Computed values

[HSE06 with independent particles] LiSnMoF6 in P-31c, wavelength: 193: absorption coefficient at 193 nm on HSE06's bands = 42.75 per μm, electronic permittivity by independent particles on HSE06's bands = 2.74, Abbe number on HSE06's bands = 30.4
[HSE06 with independent particles] monoclinic wolframite ScNbO4, wavelength: 193: absorption coefficient at 193 nm on HSE06's bands = 65.45 per μm, electronic permittivity by independent particles on HSE06's bands = 4.41, Abbe number on HSE06's bands = 32.5
[HSE06 with independent particles] LuBi3O6 in P2/c, wavelength: 193: absorption coefficient at 193 nm on HSE06's bands = 68.52 per μm, electronic permittivity by independent particles on HSE06's bands = 4.66
[HSE06 with independent particles] YAgO2 in P2/c, wavelength: 193: absorption coefficient at 193 nm on HSE06's bands = 57.71 per μm, electronic permittivity by independent particles on HSE06's bands = 4.18, Abbe number on HSE06's bands = 20.3